{"formula": "AgNb2Se4", "sg": "Pnnm", "xc": "r2SCAN", "energy of formation [eV per atom]": -0.83}
{"formula": "MoBeB", "sg": "P63/mmc", "case": "(11-24) face", "xc": "LDA", "surface energy [J/m²]": 3.14}
{"formula": "BaP10", "sg": "Cmc21", "xc": "r2SCAN", "volume [Å³ per atom]": 23.0}
{"formula": "Ti2Ir", "sg": "I4/mmm", "xc": "r2SCAN", "density [g/cm³]": 10.46, "energy above competing phases [meV/atom]": -38, "cohesive energy [eV/atom]": 6.28, "states at Fermi level [per eV per atom]": 0.38}
{"formula": "niobium dioxide", "sg": "Pna21", "case": "(110) face", "xc": "r2SCAN", "ionization potential [eV]": 4.59}
{"formula": "(NH4)3CsSn4Cl12", "sg": "P1", "xc": "r2SCAN+rVV10", "shear modulus [GPa]": 4, "Young's modulus [GPa]": 10}
{"formula": "HfAs2", "sg": "Pnma", "xc": "r2SCAN", "bulk modulus [GPa]": 121}
{"formula": "Tl2Hf7N6", "sg": "R-3m", "xc": "r2SCAN", "energy of formation [eV per atom]": -1.48}
{"formula": "Ba24Zr3RuO31S", "sg": "P4mm", "xc": "r2SCAN", "volume [Å³ per atom]": 20.9}
{"formula": "BaPdPt2", "sg": "P63/mmc", "case": "element: Pd", "xc": "r2SCAN, initial state alone", "mean initial-state estimate of the Pd 3d5/2 binding energy [eV]": 334.92, "range of the initial-state estimates of Pd 3d5/2 over the sites [eV]": 0.55}
{"formula": "normal spinel magnesium orthostannate", "xc": "HSEsol", "computed band gap [eV]": 3.86}
{"formula": "Y3NiSb3", "sg": "I-4m2", "xc": "r2SCAN", "bulk modulus [GPa]": 74}
{"formula": "Nd2Se3", "sg": "Pnma", "xc": "HSE06+D3", "remark": "4f moments left out", "net moment [μB per atom]": 0.00}
{"formula": "ScGaTeS2", "sg": "P-3m1", "xc": "HSE06+D3", "energy of formation [eV per atom]": -1.30}
{"formula": "In34WN36", "sg": "P3", "case": "Cu_i", "xc": "r2SCAN", "volume that one added Cu atom takes up [Å³]": 3.9, "change of the cell's net moment with one Cu atom added [μB]": 0.00}
{"formula": "Sr4Nb4O13(O2)", "sg": "P21", "case": "treated as non-magnetic", "xc": "r2SCAN", "energy of formation [eV per atom]": -3.02}